ordered Ba$_{0.5}$Ca$_{0.5}$Sn (No. 38)
functional: r²SCAN
ΔE$_f$: -0.76 eV/atom

Bi$_2$MgO$_6$Sn (No. 146)
functional: HSE
calculated smallest direct band-gap energy E$_g$,dir: 4.47 eV

Bi3InTe6 (Cm)
functional: r2SCAN+rVV10
magnetization M: 0.00 Bohr magnetons per atom

N$_2$TaY (No. 62), dilute B solute
functional: r²SCAN
N-site substitutional solution enthalpy of B: 0.08 eV
heat of solution of boron on the nitrogen sublattice at the solubility limit: 1.46 eV
ΔV per B-for-N substitution: 3.8 Å^3